Simulation summary

YPdAs (space group Pnma) by r2SCAN+rVV10 → shear modulus 58 GPa, Young's modulus 150 GPa
Co3Al4 (space group R-3m) by r2SCAN meta-GGA → shear modulus 94 GPa, Young's modulus 228 GPa
Li₂VMo₃N₆ (space group Cm, no. 8) by DFT (PBEsol) → shear modulus 180 GPa, Young's modulus 437 GPa
Ga2Mo4O9 (space group P-3c1) by r2SCAN+U → shear modulus 83 GPa, Young's modulus 219 GPa
HfI₂Br (space group C2/m, no. 12) by r2SCAN meta-GGA → shear modulus 7 GPa, Young's modulus 18 GPa
barium titanium borate (space group R3̄, no. 148) by r2SCAN+rVV10 → shear modulus 37 GPa, Young's modulus 100 GPa
NiAs-type palladium monotelluride by r2SCAN meta-GGA → shear modulus 19 GPa, Young's modulus 54 GPa
V₄O₉(OH) (space group Aem2, no. 39) by r2SCAN+U → shear modulus 30 GPa, Young's modulus 75 GPa
Th₂Co₂In (space group P4/mbm, no. 127) by r2SCAN meta-GGA → shear modulus 33 GPa, Young's modulus 90 GPa
K₄AgTeS₂ (space group C2, no. 5) by r2SCAN meta-GGA → shear modulus 7 GPa, Young's modulus 17 GPa
RhTi₄N₃ (space group I4mm, no. 107) by r2SCAN meta-GGA → shear modulus 128.6 GPa, Young's modulus 329 GPa
Mg₂P₂O₆·10H₂O (space group Cm, no. 8) by r2SCAN+rVV10 → shear modulus 14 GPa, Young's modulus 38 GPa